DFT results

Crystal & Symmetry & Case & Theory & Remark & Result \\
\hline
Hf$_2$ZrGeSi$_2$N$_8$ & C2 & - & GLLB-SC & - & calculated band gap 3.48 eV \\
SnZrSe$_2$Te$_2$ & - & atomically thin sheet & GGA-PBE & - & mean distance to the nearest neighbour 2.770 Å; height between the outermost atoms 3.449 Å; lattice constant a 3.893 Å; lattice constant b 7.041 Å; mean distance from the Sn site to its 6 nearest neighbours 2.908 Å \\
CdSiSeTe$_2$ & - & atomically thin sheet & GGA-PBEsol & - & calculated band gap 0.00 eV \\
κ-Co$_3$AlC & Pm$\bar{3}$m & - & PET-OMat-S (machine-learned potential) & - & volume 10.3 Å³/atom \\
SnCuO$_2$ & P4mm & in the SnCdO$_2$ lattice & r²SCAN+D3(BJ) & doubtful & density of states within about 0.2 eV of the Fermi level 0.391 states/eV per atom \\
Lu6Mn15Fe8 & Fm-3m & - & GGA-PBE & - & formation energy -0.06 eV/atom \\
Al3As2Sb & I-4m2 & +1.5% uniaxial strain along [001] & r²SCAN & - & lattice constant a 4.116 Å; lattice constant c 17.77 Å; density 3.889 g/cm³; mean distance to the nearest neighbour 2.514 Å; shortest distance from Sb to its first shell of neighbours 2.629 Å; longest distance from Sb to its first shell of neighbours 2.629 Å \\
LaSc$_5$Al$_2$O$_{12}$ & Cm & in the LaY$_5$Al$_2$O$_{12}$ lattice & r²SCAN & - & calculated smallest direct gap 4.259 eV \\